| compound | symmetry | case | method | remark | result |
|---|---|---|---|---|---|
| non-crystalline SiO$_{2}$ bearing 4.1 surface OH groups per nm² | - | reaction O-H* + SiHCl3 → O-SiCl3* + H2 (first ligand exchange), 1.45 nm² cell | HSE06-D3(BJ)//r2SCAN+rVV10 with a ωB97M-V cluster correction | r2SCAN+rVV10 missed its lab check on barriers; one patch of a glass that a learned potential made | activation energy from the adsorbed state 1.44 eV; ΔE$_{TS}$ (vs. separated reactants) 0.68 eV; reverse barrier height measured from the adsorbed product state 1.90 eV; overall ΔE‡ including the desorption step (greatest rise from any state to any that follows it) 1.44 eV |
| titanium trialuminide | I4/mmm | point defect $\mathrm{Al_{Ti}}$, D022 structure | r2SCAN + dilute-defect thermodynamics with r2SCAN vibrations | not checked against measurements; uses lower magnetic states in which it wasn't relaxed | base-10 logarithm of the equilibrium number of defects per lattice site at 400 °C in the stoichiometric compound -9.8; log10 of the equilibrium defect site fraction (per lattice site) at 400 °C, 0.2 at.% Al excess -2.7; log10 of the equilibrium defect site fraction (per lattice site) at 400 °C, 0.2 at.% Ti excess -16.8 |
| the aqueous cleavage of the Si-N bond of Si(NH2)2F-NHSiH3 (a cluster model of silicon nitride) by water (helped by H3PO4) | - | 3 further explicit waters, etchant at 1 mol/L, associative path | PBE0-D3(BJ)/SMD//B3LYP-D4 | this method missed its lab check | ΔG(INT6) vs. separated reactants (adduct, 25 °C) -39.6 kJ mol⁻¹; Gibbs energy of the seventh transition state relative to the separated reactants (2 H transfers, 25 °C) -34.8 kJ/mol; Gibbs free energy change ΔG from the free reactants to the 7th intermediate (adduct) at 25 °C -76.4 kJ mol⁻¹; Gibbs energy of the eighth transition state relative to the separated reactants (Si-N breaks, 25 °C) -39.4 kJ/mol; Gibbs free energy of the product complex relative to the separated reactants at 25 °C -89.6 kJ mol⁻¹ |
| gas-phase reaction Al(iPrCp)3 → Al(iPrCp)2 + iPrCp | - | - | PBE0-D3(BJ) | - | shortest Al-C distance to the leaving ligand in the reactant 2.025 Å; r$_{max}$(Al–C), leaving ligand, reactant 3.446 Å; total Wiberg-Mayer bond order to the leaving ligand 0.83; relaxed force constant (1/compliance constant) of the scissile bond 160 N/m; sum of Bader atomic charges over the leaving ligand in the reactant -0.75 e; D$_{e}$ (frozen fragment geometries) 341 kJ mol⁻¹ |
| the gas-phase dissociative electron attachment e⁻ + HfCpF3 → HfCpF2 + F⁻ | - | - | ωB97M-V//ωB97X-D3(BJ) | not checked against measurements | E$_{th}$ (thermochemical, 0 K) 3.42 eV |
| N adatom overlayer on Al-terminated CuAl$_{2}$(001) (θ phase) | - | 1.46 nm² cell | rev-vdW-DF2 | the surface itself rearranges | work function for an areal density of 10.9 adsorbates per nm² 3.91 eV; layer-averaged Bader charge of the adsorbates at a surface density of 10.9 nm⁻² -2.26 e; work function for an areal density of 13.7 adsorbates per nm² 4.19 eV; layer-averaged Bader charge of the adsorbates at a surface density of 13.7 nm⁻² -2.26 e |
| gas-phase reaction Y(nacnac)3 → Y(nacnac)2 + nacnac | - | nacnac: N,N'-dimethyl-2,4-pentanediiminato | a collision-limit estimate on PBE0-D3(BJ) | not checked against measurements; the functionals disagree widely | upper-bound log10 k(p→∞) at 200 °C, with k in s⁻¹ -25.5; upper-bound log10 k(p→∞) at 300 °C, with k in s⁻¹ -17.3; upper-bound log10 k(p→∞) at 400 °C, with k in s⁻¹ -11.5 |
| clean Ir(111) | - | Ti atom (bonded to 4 Cl, and to 2 Ir of the surface) of intact adsorbed TiCl4, coverage 0.98 per nm² | r2SCAN on r2SCAN+rVV10 geometries | - | ground-state partial charge on Ti from Bader analysis 1.80 e; final-state partial charge on Ti from Bader analysis, including the charge of the core hole 1.46 e; number of electrons gained by the adsorbate on core-hole formation from Bader analysis, which overestimates the charge transfer 1.16 |
| a-Ga-Zn-O (cation ratio Ga:Zn = 5:1) | - | Zn atom (neighbours O at 1.89, 1.91 and 1.93 Å; nearest metal Ga at 2.97 Å; 2.3 Å from the defect) at an O vacancy (charge +1; the missing O was bonded to 1 Ga and 2 Zn; nearest metals Ga at 1.9 Å, Zn at 2.3 Å, Zn at 2.5 Å, Ga at 3.3 Å and Ga at 3.5 Å) | HSE06 on r2SCAN geometries | a learned potential made the glass; this form is never the stable one in HSE06 | s contribution to the local spin moment in the PAW sphere 0.006 electrons; p spin population ρ$_{p}$ inside the atom's PAW sphere 0.010 electrons; on-site d spin population (PAW sphere) 0.005 electrons |
| H–Si(100)(2×1) with one Si–H bond per dimer atom | - | C atom (in CH3Zn; bonded to 3 H and Zn) of reacted ZnMe2 (split into CH3Zn (on Si) and CH3 (on Si)), coverage 0.85 per nm² | r2SCAN ΔSCF on r2SCAN+rVV10 geometries | not checked against measurements; other products may be lower | initial-state part of the C 1s shift (relative to C bonded to 3 H and Zn in gaseous ZnMe2) 0.51 eV |
| amorphous phase of In-Ga-Zn-O with 2:2:1 cation stoichiometry | - | O atom (bonded to 1 Ga and 2 Zn at 1.82 to 1.94 Å), defect-free, quenched sample 7 | r2SCAN with semicore states | such values missed their lab check; a learned potential made the glass | ¹⁷O NMR quadrupolar coupling parameter C_Q 4.63 MHz |
| deprotonation of [Ag(OH)(H₂O)] to [Ag(OH)₂]⁻ and H⁺ in aqueous solution | - | - | ωB97M-V/SMD//B3LYP-D4 with 12 explicit outer waters plus a DLPNO-CCSD(T) correction found without them | the same calculation in ωB97M-V/SMD missed its lab check; the method's mean absolute error on like measurements is 1.9 log units | acid ionization constant (pK_a) at 25 °C 10.8 |